W(110) surface carrying 4.7 adsorbed fluorine atoms per nm², with no termination before adsorption, 0.85 nm² surface cell by r²SCAN+rVV10 (remark: from a provisional projection) → back-bond strength as mean ICOHP before modification, W–W bonds that stay intact at surface W bonding to 1 added F -2.60 eV, back-bond strength as mean ICOHP after modification, intact W–W bonds of surface W bonded to 1 added F -2.46 eV